Ta3VO10 [Pm], F substituting for O (site 1 of 10), 2.5% F by PBEsol+U → theoretical maximum gap around the Fermi energy 0.750 eV, theoretical occupied-unoccupied gap 0.410 eV
Ga6Te2SeS3, freestanding sheet by PET-OMAD-S (machine-learned potential) → mean in-plane stiffness (2D Young's modulus) 63.67 N/m
Sn2SiGe3 [P3m1, #156], gallium substitutional on tin (next to 4 Ge), site fraction 1/8 by PBE → DOS near EF (about ±0.4 eV) 0.133 states/eV per atom
GeBi2Te4, freestanding sheet, biaxial strain ε∥ = +3% by PBE (remark: doubtful) → E_vac − E_VBM 4.74 eV
PdIn [Pm-3m, #221] by PBEsol → DOS near EF (about ±0.2 eV) 0.347 states/eV per atom, mean Fermi speed 10.45 10⁵ m/s
(001)-oriented AlCu surface [Pmmn, #59], t_film = 15.5 Å by PBE → surface formation energy 1.28 J m⁻²
KFeSe2 [C2/c], neutral Fe vacancy, 32-atom cell by PBEsol → average outward breathing displacement of the defect's nearest neighbours -0.169 angstrom, maximum atomic displacement in the host lattice 0.695 angstrom
SnSi2 [C2/m, #12] by r2SCAN (remark: doubtful: the k-points may have missed a band edge, or a crossing of bands) → theoretical maximum gap around the Fermi energy 0.468 eV, theoretical occupied-unoccupied gap 0.468 eV